First-principles data

With r²SCAN+rVV10, we obtain for a surface Al atom (bonded to 6 Ru and 3 Al, and to O of the adsorbate; level with the adsorbate-free surface's top heavy atom; one of 2 alike) beside intact adsorbed acetone on pristine RuAl (110) facet (coverage 1.00 per nm²) a smallest bond length d(Al–Ru) of 2.54 angstrom, a largest bonded Al–Ru distance of 2.68 angstrom, a shortest Al–Al bond length of 2.91 angstrom, a largest bonded Al–Al distance of 3.01 angstrom and a surface–adsorbate Al–O bond length of 2.05 angstrom.